| formula | symmetry | system | theory | remark | result |
|---|---|---|---|---|---|
| Mn5Sn7 | I4mm | - | r²SCAN+DMFT at 600 K with a fixed double counting, paramagnetic, with an assumed rate for phonons | - | electrical resistivity ρ of the paramagnetic phase at 600 K from DMFT 186 μΩ cm; paramagnetic-state thermoelectric power at 600 K from dynamical mean-field theory 13 μV/K |
| Fe₄Ga | I4/m, #87 | - | r²SCAN+DMFT at 600 K with a fixed double counting, paramagnetic, with an assumed rate for phonons | - | electrical resistivity ρ of the paramagnetic phase at 600 K from DMFT 102 μΩ cm; paramagnetic-state thermoelectric power at 600 K from dynamical mean-field theory -1 μV/K |
| FeSi | Pm-3m, #221 | - | r²SCAN+DMFT at 600 K with a fixed double counting, paramagnetic, with an assumed rate for phonons | with mostly assumed scattering | electrical resistivity ρ of the paramagnetic phase at 600 K from DMFT 69 μΩ cm; paramagnetic-state thermoelectric power at 600 K from dynamical mean-field theory 79 μV/K |
| Nb₄N₅ | I4/m, #87 | double counting: following, bands: pbesol, kelvin: 600 | PBEsol+DMFT at 600 K, paramagnetic, with an assumed rate for phonons | with mostly assumed scattering | electrical resistivity ρ of the paramagnetic phase at 600 K from DMFT 32 μΩ cm; paramagnetic-state thermoelectric power at 600 K from dynamical mean-field theory 2.2 μV/K |
| cubic perovskite SrFeO₃ | - | j: 1.15, double counting: following, bands: r2scan, kelvin: 600 | r²SCAN+DMFT at 600 K with J = 1.15 eV, paramagnetic, with an assumed rate for phonons | - | electrical resistivity ρ of the paramagnetic phase at 600 K from DMFT 503 μΩ cm; paramagnetic-state thermoelectric power at 600 K from dynamical mean-field theory -2 μV/K |
| MgCoZn | Imma, #74 | j: 1.5, double counting: fixed, bands: r2scan, kelvin: 600 | r²SCAN+DMFT at 600 K with J = 1.5 eV and a fixed double counting, paramagnetic, with an assumed rate for phonons | - | electrical resistivity ρ of the paramagnetic phase at 600 K from DMFT 70 μΩ cm |
| Heusler Ni₂MnSb | Fm-3m, #225 | j: 0.55, double counting: fixed, bands: r2scan, kelvin: 600 | r²SCAN+DMFT at 600 K with J = 0.55 eV and a fixed double counting, paramagnetic, with an assumed rate for phonons | - | electrical resistivity ρ of the paramagnetic phase at 600 K from DMFT 132 μΩ cm; paramagnetic-state thermoelectric power at 600 K from dynamical mean-field theory 16.5 μV/K |
| Co2FeAl | Fm-3m | j: 0.5, double counting: fixed, bands: r2scan, kelvin: 600 | r²SCAN+DMFT at 600 K with J = 0.5 eV and a fixed double counting, paramagnetic, with an assumed rate for phonons | - | electrical resistivity ρ of the paramagnetic phase at 600 K from DMFT 149 μΩ cm; paramagnetic-state thermoelectric power at 600 K from dynamical mean-field theory -31 μV/K |
| RuSb2O6 | P42/mnm | double counting: fixed, bands: r2scan, kelvin: 600 | r²SCAN+DMFT at 600 K with a fixed double counting, paramagnetic, with an assumed rate for phonons | with mostly assumed scattering | electrical resistivity ρ of the paramagnetic phase at 600 K from DMFT 295 μΩ cm; paramagnetic-state thermoelectric power at 600 K from dynamical mean-field theory -105 μV/K |
| full-Heusler Fe₂MnSi | - | double counting: fixed, kelvin: 600 | r²SCAN+DMFT at 600 K with a fixed double counting, paramagnetic, with an assumed rate for phonons | - | electrical resistivity ρ of the paramagnetic phase at 600 K from DMFT 191 μΩ cm |
| Gd₂Mn₂Si₂C | C2/m, #12 | double counting: fixed, bands: pbesol, kelvin: 600 | PBEsol+DMFT at 600 K with a fixed double counting, paramagnetic, with an assumed rate for phonons | - | electrical resistivity ρ of the paramagnetic phase at 600 K from DMFT 212 μΩ cm; paramagnetic-state thermoelectric power at 600 K from dynamical mean-field theory -11 μV/K |
| Fe₁₁Si₅ | Pm-3m, #221 | - | r²SCAN+DMFT at 600 K with a fixed double counting, paramagnetic, with an assumed rate for phonons | - | electrical resistivity ρ of the paramagnetic phase at 600 K from DMFT 201 μΩ cm; paramagnetic-state thermoelectric power at 600 K from dynamical mean-field theory -22 μV/K |
| SmMn6Sn4Ge2 | P6/mmm | j: 0.85, double counting: fixed, bands: r2scan, kelvin: 600 | r²SCAN+DMFT at 600 K with J = 0.85 eV and a fixed double counting, paramagnetic, with an assumed rate for phonons | - | electrical resistivity ρ of the paramagnetic phase at 600 K from DMFT 217 μΩ cm; paramagnetic-state thermoelectric power at 600 K from dynamical mean-field theory -1 μV/K |
| FeNi7 | Fm-3m | j: 0.2, double counting: fixed, bands: r2scan, kelvin: 600 | r²SCAN+DMFT at 600 K with J = 0.2 eV and a fixed double counting, paramagnetic, with an assumed rate for phonons | with mostly assumed scattering | electrical resistivity ρ of the paramagnetic phase at 600 K from DMFT 32 μΩ cm |
| L12 FeNi₃ | Pm-3m, #221 | double counting: fixed, bands: pbesol, kelvin: 600 | PBEsol+DMFT at 600 K with a fixed double counting, paramagnetic, with an assumed rate for phonons | - | electrical resistivity ρ of the paramagnetic phase at 600 K from DMFT 94 μΩ cm |
| MnPt₇ | Fm-3m, #225 | - | r²SCAN+DMFT at 600 K with a fixed double counting, paramagnetic, with an assumed rate for phonons | with mostly assumed scattering | electrical resistivity ρ of the paramagnetic phase at 600 K from DMFT 15 μΩ cm |